First-principles data

| compound | space group | system | theory | result |
|---|---|---|---|---|
| La<sub>2</sub>MoN<sub>2</sub>O<sub>2</sub> | P-6m2, no. 187 | at 2.5 GPa | CHGNet 0.3.0 (machine-learned potential) | volume 15.6 Å³ per atom |
| MgPbGe2N4 | Cm | at 8 GPa | DFT-PBE | longest distance from N to its first shell of neighbours 2.105 Å; change in volume -7.509 % |
| TiVC<sub>2</sub> | R-3m, no. 166 | - | DFT-PBE | formation energy -0.68 eV per atom |
| Sn<sub>2</sub>PtS<sub>4</sub>Se<sub>2</sub> | - | isolated sheet | DFT-PBE | electron affinity 4.81 eV |